r²SCAN predicts that a (111) slab of La3BiCu2O8 (Amm2) has a surface energy σ of 0.93 J/m².

r²SCAN gives a (20-1) slab of BiMgSe2I (C2/m) a surface energy σ of 0.29 J/m².

the study of adsorption in HSE06 (starting from r2SCAN's structures) gives a (10-14) slab of TiVC2 (R-3m) a HSE06 ΔE_ads(H) of -0.20 eV, a HSE06 ΔE_ads(N) of 0.32 eV and a hydrogen adsorption energy minus nitrogen adsorption energy with the HSE06 hybrid functional of -0.521 eV.

r2SCAN+U gives Mg2MnWO6 (P-1) a heat of formation of -2.54 eV per atom.